{"formula": "hexagonal La2O3", "sg": "P-3m1, No. 164", "case": "N-for-O substitution neighboring an Y-for-La substitution, S = 1/2 center of charge 0 and roughly Cs symmetry, on the O site coordinated by 6 La at 2.73 Å on average", "xc": "DFT-HSE06", "net spin magnetization summed over all La sites [electrons]": 0.04, "net spin magnetization summed over all N sites [electrons]": 0.90, "net spin magnetization summed over all O sites [electrons]": 0.07, "net spin magnetization summed over all Y sites [electrons]": 0.00}